First-principles data

Compound & Symmetry & Case & Functional & Remark & Result \\
\hline
rhombohedral PdCoO2(01-12) on a trigonal tantalum hemicarbide (01-11) substrate & - & - & r2SCAN+rVV10 & - & work of separation 3.12 J/m²; shortest distance across 1.97 Å; contact potential 0.434 eV \\
cubic rubidium oxide (111)/hexagonal molybdenum ditelluride (0001) heterojunction & - & - & r2SCAN+rVV10 with HSE06 band edges & - & valence offset (film less substrate) 0.275 eV; conduction offset (film less substrate) 1.81 eV \\
rhombohedral LaCuO3(01-12) on an orthorhombic molybdenum trioxide (100) substrate & - & - & r2SCAN+rVV10 & this method failed a lab check: work of separation & work of separation 1.02 J/m² \\
cubic potassium bromide (100)/cubic iron monosilicide (100) heterojunction & - & - & r2SCAN+rVV10 with HSE06 band edges & - & valence offset (film less substrate) -2.89 eV; conduction offset (film less substrate) 1.17 eV \\
HgTh6Te5 & P4/mmm, No. 123 & partner: MgO(001) & r2SCAN+rVV10 & - & work of adhesion to MgO(001) by r2SCAN+rVV10 0.92 J/m²; wetting ratio with MgO(001) by r2SCAN+rVV10 0.37 \\
cubic lithium bromide (100)/tetragonal silver zinc tin sulfide (001) heterojunction & - & - & r2SCAN+rVV10 with HSE06 band edges & - & valence offset (film less substrate) -1.43 eV; conduction offset (film less substrate) 3.38 eV \\
molybdenum sulfide selenide/MoSSe van der Waals heterostructure & - & - & HSE06 with r2SCAN's spin-orbit shift & - & computed lower sheet's gap 1.94 eV; computed upper sheet's gap 1.94 eV \\
cubic sodium chloride (100)/tetragonal barium tritelluride (001) heterojunction & - & - & r2SCAN+rVV10 with HSE06 band edges & - & valence offset (film less substrate) -1.50 eV; conduction offset (film less substrate) 3.80 eV \\
rhombohedral alumina(0001) on an orthorhombic RuGa2(001) substrate & - & - & r2SCAN+rVV10 & - & work of separation 1.47 J/m²; shortest distance across 2.49 Å; interface dipole -0.868 eV \\
cubic magnesium oxide (100)/monoclinic gallium oxide (100) heterojunction & - & - & r2SCAN+rVV10 with HSE06 band edges & - & valence offset (film less substrate) 0.508 eV; conduction offset (film less substrate) 3.03 eV \\
tungsten(110)–C-terminated antiperovskite-structured Ti3AlC(001) interface & - & - & r2SCAN+rVV10 & - & work of separation 4.77 J/m²; work of adhesion (at most twice the metal's surface energy) 4.77 J/m²; contact angle 77.3 degrees; spacing 1.63 Å \\
cubic rhodium(100) on a monoclinic gallium oxide (100) substrate & - & - & r2SCAN+rVV10 & this method failed a lab check: work of separation & work of separation 1.24 J/m² \\